First-principles data

V_O in a-In-Ga-Zn-O (In:Ga:Zn = 2:1:2), S7 (161-atom structural model) by DFT-HSE06 (remark: a learned potential made the glass; not checked against measurements; the RPA puts such levels lower in energy; corrected for the glass's own relaxation) → (+2/0) charge transition level below the conduction band minimum, between the most stable site of each charge state -0.15 eV
In-Zn-O in the amorphous phase (In:Zn at. ratio 1:3), In atom (bonded to 6 O; 3.64 Å from the defect) at an O vacancy holding one H (charge -1; as H on metal; the missing O was bonded to 3 In and 1 Zn; nearest metals In at 1.7 Å, Zn at 2.0 Å, Zn at 2.2 Å, Zn at 2.7 Å and Zn at 3.0 Å) by DFT-r2SCAN (remark: such values missed their lab check, which had only other elements; a learned potential made the glass; it may ionize in a larger cell; metals trap two of the electrons, and in HSE06 such forms are almost never as stable as charge +1) → ¹¹⁵In C_Q 306 MHz, EFG tensor asymmetry 0.36
NH3-assisted hydrolysis of the Si–Si bond in the silicon cluster model Si(SiH3)F2-SiH3 in aqueous solution, 3 additional explicit water molecules, 1 M etchant, associative mechanism by DLPNO-CCSD(T)/CBS//B3LYP-D4 plus ωB97M-V/SMD solvation (remark: this method missed its lab check) → Gibbs free energy of the reactant complex relative to the separated reactants at 25 °C 25.9 kJ mol⁻¹, Gibbs free energy of the first transition state (Si-O bond formation and 2 H transfers) relative to the separated reactants at 25 °C 47.6 kJ mol⁻¹, ΔG_IM relative to the sum of the isolated reactants (adduct intermediate, T = 25 °C) -7.1 kJ mol⁻¹, relative Gibbs free energy of transition state 2 at 25 °C (Si–Si bond cleavage and H transfer, separated reactants taken as zero) 39.0 kJ mol⁻¹, Gibbs free energy of the product complex relative to the separated reactants at 25 °C -120.5 kJ mol⁻¹
organosilicate glass (SiCOH) in porous form (methyl:Si = 2:3, cell formula Si27C18O45H54), one Ar atom, solute at rest in its lowest-energy site in one amorphous cell, centred 2.88 Å from the nearest atom of the solute-free host, minimum solute–host separation r(Ar–H) = 3.01 Å by r2SCAN+rVV10 (remark: the glass is a bond-switching model) → Bader topological charge of Ar 0.00 e, maximum displacement d_max of any glass atom 0.17 angstrom, glass-network distortion energy ΔE_dist 0.00 eV